hydroxylated α-cristobalite SiO2(101) with 4.9 single silanols per nm², reaction O-H* + SiMe3Cl + pyridine → O-SiMe3* + pyridine·HCl (first ligand exchange), periodic surface cell, 1.63 nm²
functional: ωB97M-V//r²SCAN+rVV10
remark: not checked against measurements
E_coads of both molecules before reaction, negative = bound: -1.40 eV
E(separated products) − E(separated reactants): -0.61 eV
overall reaction energy at the best site found, separated reactants to separated products: -0.72 eV
ΔE_rxn from the separated reactants to the adsorbed products, prior to desorption: -1.72 eV
energy of desorption of the gaseous product: 1.11 eV